First-principles data

(110)-oriented Mg2AuSn surface in P4/mmm, 13.8 Å slab
functional: r²SCAN+rVV10
remark: doubtful: it includes the strain energy of another functional's geometry
surface energy σ: 0.87 J/m2

(110)-oriented MnPd4Al5 surface in P4/mmm, 4.3 Å slab
functional: hybrid DFT (HSE06)
remark: doubtful: it includes the strain energy of another functional's geometry
surface energy σ: 1.25 J/m2

FrK2H3 in P-3m1, (11-20) surface, 4.1 Å film
functional: hybrid DFT (HSE06)
surface energy σ: 0.18 J/m2

(001)-oriented Sn3Se4 surface in C2/m, 6.2 Å slab
functional: DFT (r2SCAN)
surface energy σ: 0.42 J/m2

(100)-oriented Ga3Al2P5 surface in C2, 4.3 Å slab
functional: HISS
remark: doubtful: it includes the strain energy of another functional's geometry
surface energy σ: 1.64 J/m2

(010)-oriented Au4InSn2 surface in Pbam, 5.2 Å slab
functional: DFT (LDA)
remark: doubtful: it includes the strain energy of another functional's geometry
surface energy σ: 0.95 J/m2

(100)-oriented Ba4SbTe2Br surface in I4/mmm, 10.3 Å slab
functional: MACE-MPA-0 (machine-learned potential)
surface energy σ: 0.24 J/m2

(001)-oriented Ag2SO3 surface in P2_1/c, 4.7 Å slab
functional: DFT-PBEsol
surface energy σ: 0.27 J/m2

(10-10)-oriented InTeS2 surface in R-3m, 5.4 Å slab
functional: DFT-PBEsol
remark: doubtful: the reference from which the result counts may be unsound
surface energy σ: 0.41 J/m2

(010)-oriented TlFeBr3 surface in Pnma, 3.8 Å slab
functional: hybrid DFT (HSE06)
remark: doubtful: it includes the strain energy of another functional's geometry
surface energy σ: 0.03 J/m2

(11-20)-oriented Li2TiN2 surface in P-3m1, 6.1 Å slab
functional: GAM
surface energy σ: 0.93 J/m2

(100)-oriented Zr2Si surface in I4/mmm, 9.7 Å slab
functional: rVV10
remark: doubtful: it includes the strain energy of another functional's geometry
surface energy σ: 1.95 J/m2

(001)-oriented MgRuO4 surface in P2/c, 10.1 Å slab
functional: hybrid DFT (HSE06)
remark: doubtful: it includes the strain energy of another functional's geometry
surface energy σ: 0.58 J/m2

(010)-oriented TaCo surface in Cmcm, 8.3 Å slab
functional: DFT (r2SCAN)
surface energy σ: 2.94 J/m2

(010)-oriented InAl2Sb3 surface in Cc, 6.7 Å slab
functional: HISS+SOC
remark: doubtful: it includes the strain energy of another functional's geometry
surface energy σ: 0.63 J/m2

Y2NiZn in P4/mmm, (110) surface, 4.8 Å film
functional: DFT (LDA)
remark: doubtful: it includes the strain energy of another functional's geometry
surface energy σ: 1.20 J/m2